Computed values

HSE06 gives VCoBr₆ in C2/m, #12 a calculated min. direct gap of 1.59 eV.